Simulation summary

SiZr<sub>2</sub>N (space group Immm, orthorhombic) by MACE-MPA-0 (machine-learned potential) -> isotropic shear modulus μ (Hill approximation) 60.26 GPa, modulus of elasticity (Hill average) 162.3 GPa, polycrystalline Poisson's ratio ν (Hill average) 0.347, isotropic aggregate V<sub>P</sub> 6.574 km s⁻¹, isotropic aggregate V<sub>S</sub> 3.181 km s⁻¹, elastic Debye temperature θ<sub>D</sub> 425.5 K
LaInCu<sub>2</sub>Te<sub>4</sub> (space group P2/m, monoclinic) by PET-OMat-S (machine-learned potential) -> isotropic shear modulus μ (Hill approximation) 14.76 GPa, modulus of elasticity (Hill average) 39.21 GPa, polycrystalline Poisson's ratio ν (Hill average) 0.328, isotropic aggregate V<sub>P</sub> 3.056 km s⁻¹, isotropic aggregate V<sub>S</sub> 1.546 km s⁻¹, elastic Debye temperature θ<sub>D</sub> 166.2 K
Al5P2AsSb2 (space group P1) by PET-OMAD-S (machine-learned potential) -> isotropic shear modulus μ (Hill approximation) 34.16 GPa, modulus of elasticity (Hill average) 87.17 GPa, highest zone-center phonon frequency of the computed cell 416.4 cm-1, configurational energy (Imm2 ordering taken as zero) -6.385 meV atom⁻¹, polycrystalline Poisson's ratio ν (Hill average) 0.276, calculated Vickers hardness (empirical relation) 5.158 GPa
Ga<sub>4</sub>Al<sub>2</sub>As<sub>3</sub>P<sub>3</sub> (space group P3m1, trigonal) by PET-OMAD-S (machine-learned potential) -> isotropic shear modulus μ (Hill approximation) 39.98 GPa, modulus of elasticity (Hill average) 101.3 GPa, C<sub>11</sub> 134.6 GPa, C<sub>12</sub> 46.85 GPa, C<sub>13</sub> 36.92 GPa, C<sub>33</sub> 141.5 GPa
CoNi<sub>4</sub>Ru<sub>2</sub>Si<sub>4</sub> (space group P3m1, trigonal) by PET-OMat-S (machine-learned potential) -> isotropic shear modulus μ (Hill approximation) 42.66 GPa, modulus of elasticity (Hill average) 119.7 GPa, C<sub>11</sub> 298.6 GPa, C<sub>12</sub> 206.9 GPa, C<sub>13</sub> 139.9 GPa, C<sub>33</sub> 295.6 GPa
Cs2OsCl2Br4 (space group I4/mmm) by SevenNet-0 (machine-learned potential) -> isotropic shear modulus μ (Hill approximation) 2.29 GPa, modulus of elasticity (Hill average) 6.23 GPa, C<sub>11</sub> 9.76 GPa, C<sub>12</sub> 4.54 GPa, C<sub>13</sub> 7.22 GPa, C<sub>33</sub> 12.27 GPa
Zr<sub>3</sub>Co<sub>2</sub>Cu (space group P4/mmm, tetragonal) by MACE-MPA-0 (machine-learned potential) -> isotropic shear modulus μ (Hill approximation) 27.29 GPa, modulus of elasticity (Hill average) 76.07 GPa, C<sub>11</sub> 153.3 GPa, C<sub>12</sub> 98.74 GPa, C<sub>13</sub> 101.6 GPa, C<sub>33</sub> 166.7 GPa
KBaAs (space group F-43m, cubic) by r2SCAN meta-GGA -> isotropic shear modulus μ (Hill approximation) 11.64 GPa, modulus of elasticity (Hill average) 30.06 GPa, C<sub>11</sub> 44.98 GPa, C<sub>12</sub> 13.59 GPa, C<sub>44</sub> 9.51 GPa
Zr2Ta3NbN2 (space group P4mm) by PET-OMat-S (machine-learned potential) -> isotropic shear modulus μ (Hill approximation) 72.57 GPa, modulus of elasticity (Hill average) 193.2 GPa, C<sub>11</sub> 270.6 GPa, C<sub>12</sub> 134.7 GPa, C<sub>13</sub> 147.4 GPa, C<sub>33</sub> 326.0 GPa
CdInSbSe (space group R3m, rhombohedral) by DFT (PBEsol) -> isotropic shear modulus μ (Hill approximation) 18.02 GPa, modulus of elasticity (Hill average) 47.75 GPa, C<sub>11</sub> 74.22 GPa, C<sub>12</sub> 33.21 GPa, C<sub>13</sub> 29.11 GPa, C<sub>33</sub> 78.65 GPa
TiSn<sub>4</sub>C<sub>5</sub> (space group P3m1, trigonal) by PET-OMat-S (machine-learned potential) -> isotropic shear modulus μ (Hill approximation) 73.46 GPa, modulus of elasticity (Hill average) 185.1 GPa, C<sub>11</sub> 251.7 GPa, C<sub>12</sub> 80.29 GPa, C<sub>13</sub> 59.76 GPa, C<sub>33</sub> 252.8 GPa
TiTa<sub>2</sub>W<sub>5</sub> (space group Pm, monoclinic) by EAM (force field) -> isotropic shear modulus μ (Hill approximation) 112.1 GPa, modulus of elasticity (Hill average) 290.7 GPa, polycrystalline Poisson's ratio ν (Hill average) 0.296, isotropic aggregate V<sub>P</sub> 4.819 km s⁻¹, isotropic aggregate V<sub>S</sub> 2.593 km s⁻¹, elastic Debye temperature θ<sub>D</sub> 338.2 K